| Compound | Symmetry | System | Functional | Remark | Result |
|---|---|---|---|---|---|
| Σ13 (431)[-111] symmetric tilt grain boundary in rock-salt MgO | - | - | r2SCAN | from thin grains and few k-points, so it can be tenths of an eV off | calculated Eg 3.87 eV |
| LiTaO3 | R3c, #161 | LiNbO3-type structure, in compression along [2-1-10], other stresses relaxed | r2SCAN | on a k-mesh that may miss the band edges | calculated energy gap Eg when compressively strained by 0% 4.34 eV; calculated energy gap Eg when compressively strained by 0.8% 4.32 eV; calculated energy gap Eg when compressively strained by 2% 4.30 eV; calculated energy gap Eg when compressively strained by 4% 4.25 eV; calculated energy gap Eg when compressively strained by 6% 4.19 eV; calculated energy gap Eg when compressively strained by 8% 4.10 eV |
| ZrO2 | P42/nmc, #137 | tetragonal structure, in shear on (010) along [100], other stresses relaxed | HSE06 on r2SCAN geometries | past the first instability in r2SCAN; on a coarse k-mesh that may miss the band edges | bandgap at the r2SCAN peak stress 4.52 eV |
| Σ33 (714)[11-2] symmetric tilt grain boundary in diamond-cubic Si | - | - | HSE06 | from thin grains and few k-points, so it can be tenths of an eV off; may depend on the cell's size | calculated Eg 1.42 eV; highest occupied level relative to the bulk VBM -0.04 eV; lowest unoccupied level relative to the bulk CBM 0.25 eV |
| free-standing monolayer GaS | - | - | G0W0@r2SCAN | - | calculated Eg 4.25 eV |
| HfO2 | P21/c, #14 | baddeleyite structure, axes a < b < c, β = 100°, in shear on (011) along [100], other stresses relaxed | HSE06 on r2SCAN geometries | on a coarse k-mesh that may miss the band edges | bandgap at the r2SCAN peak stress 5.72 eV |
| Σ51 (117)[1-10] symmetric tilt grain boundary in diamond-cubic C | - | - | HSE06 | from thin grains and few k-points, so it can be tenths of an eV off; a lower structure may exist; the cell has a built-in field | calculated Eg 5.03 eV; highest occupied level relative to the bulk VBM -0.38 eV; lowest unoccupied level relative to the bulk CBM -0.72 eV |
| InAs | F-43m, #216 | (110) cleavage, cut between atomic planes 2.16 Å apart, with In and As outermost on both sides | r2SCAN | on a k-mesh that may miss the band edges | calculated band-gap energy at an unrelaxed cleavage opening of 1.05 Å 0.06 eV; calculated band-gap energy at an unrelaxed cleavage opening of 1.4 Å 0.06 eV; calculated band-gap energy at an unrelaxed cleavage opening of 1.9 Å 0.07 eV; calculated band-gap energy at an unrelaxed cleavage opening of 2.6 Å 0.13 eV; calculated band-gap energy at an unrelaxed cleavage opening of 3.6 Å 0.20 eV |
| SiC | P63mc, #186 | 4H polytype, in uniaxial strain normal to (11-20), lateral lattice held | r2SCAN | on a k-mesh that may miss the band edges | calculated E_gap (tensile strain = 15%) 0.80 eV; calculated E_gap (tensile strain = 18%) 0.58 eV; calculated E_gap (tensile strain = 21%) 0.42 eV; calculated E_gap (tensile strain = 24%) 0.32 eV; calculated E_gap (tensile strain = 27%) 0.24 eV; calculated E_gap (tensile strain = 30%) 0.00 eV |
| free-standing monolayer 1T-PtS2 | - | - | HSE06 | - | calculated Eg 2.69 eV |
| Σ27 (115)[1-10] symmetric tilt grain boundary in diamond-cubic Ge | - | - | HSE06 | from thin grains and few k-points, so it can be tenths of an eV off | calculated Eg 1.14 eV; highest occupied level relative to the bulk VBM -0.37 eV; lowest unoccupied level relative to the bulk CBM 0.06 eV |
| free-standing monolayer GeSe (puckered) | - | - | HSE06 | - | calculated Eg 1.91 eV |
| SiO2 | P3121, #152 | α-quartz structure, in tension along [10-1-1], other stresses relaxed | HSE06 on r2SCAN geometries | the indices depend on the axes' setting, which may be turned 180° about c from the usual one; on a coarse k-mesh that may miss the band edges | bandgap at the r2SCAN peak stress 7.46 eV |
| LiNbO3 | R3c, #161 | LiNbO3-type structure, in tension along [10-1-1], other stresses relaxed | r2SCAN | on a coarse k-mesh that may miss the band edges | bandgap at the r2SCAN peak stress 3.68 eV |
| GaN | P63mc, #186 | wurtzite structure, in uniaxial strain normal to (11-20), lateral lattice held | r2SCAN | on a k-mesh that may miss the band edges | calculated E_gap (tensile strain = 0%) 2.31 eV; calculated E_gap (tensile strain = 1.2%) 2.21 eV; calculated E_gap (tensile strain = 3%) 2.06 eV; calculated E_gap (tensile strain = 6%) 1.81 eV; calculated E_gap (tensile strain = 9%) 1.56 eV; calculated E_gap (tensile strain = 12%) 1.32 eV |
| (321) twin boundary in rutile TiO2 | - | - | HSE06 | from thin grains and few k-points, so it can be tenths of an eV off; may depend on the cell's size; a lower structure may exist; the boundary is a wide layer | calculated Eg 3.68 eV; highest occupied level relative to the bulk VBM -0.20 eV; lowest unoccupied level relative to the bulk CBM 0.07 eV |
| free-standing monolayer 1T-ZrSe2 | - | - | HSE06 | - | calculated Eg 1.21 eV |
| WSe2 | P63/mmc, #194 | 2H polytype, in tension along [0001], other stresses relaxed | r2SCAN+rVV10 | on a k-mesh that may miss the band edges | calculated E_gap (tensile strain = 9.4%) 1.53 eV |
| ZnO | P63mc, #186 | wurtzite structure, in shear on (10-10) along [-12-10], other stresses relaxed | HSE06 on r2SCAN geometries | on a coarse k-mesh that may miss the band edges | bandgap at the r2SCAN peak stress 2.45 eV |
| GaAs | F-43m | in hydrostatic tension | HSE06 on r2SCAN geometries | on a coarse k-mesh that may miss the band edges | bandgap at the r2SCAN peak stress 0.00 eV |
| AlAs | F-43m | in tension along [110], other stresses relaxed | HSE06 on r2SCAN geometries | on a coarse k-mesh that may miss the band edges | bandgap at the r2SCAN peak stress 0.15 eV |
| BaF2 | Fm-3m, #225 | (111) cleavage, fluorite-type structure, cut between atomic planes 1.79 Å apart, with F outermost on both sides | r2SCAN | on a k-mesh that may miss the band edges | calculated band-gap energy at an unrelaxed cleavage opening of 0.15 Å 7.34 eV; calculated band-gap energy at an unrelaxed cleavage opening of 0.3 Å 7.25 eV; calculated band-gap energy at an unrelaxed cleavage opening of 0.45 Å 7.16 eV; calculated band-gap energy at an unrelaxed cleavage opening of 0.6 Å 7.08 eV; calculated band-gap energy at an unrelaxed cleavage opening of 0.8 Å 6.99 eV; calculated band-gap energy at an unrelaxed cleavage opening of 1.05 Å 6.89 eV |
| AlN | P63mc, #186 | wurtzite structure, in compression along [2-1-10], other stresses relaxed | r2SCAN | on a k-mesh that may miss the band edges; past the first instability in r2SCAN | calculated energy gap Eg when compressively strained by 16% 3.61 eV; calculated energy gap Eg when compressively strained by 18% 3.13 eV; calculated energy gap Eg when compressively strained by 20% 2.69 eV; calculated energy gap Eg when compressively strained by 22% 2.11 eV; calculated energy gap Eg when compressively strained by 24% 1.47 eV; calculated energy gap Eg when compressively strained by 26% 0.71 eV |
| Al2O3 | R-3c, #167 | corundum-type structure, in shear on (0001) along [1-100], other stresses relaxed | HSE06 on r2SCAN geometries | on a coarse k-mesh that may miss the band edges | bandgap at the r2SCAN peak stress 7.20 eV |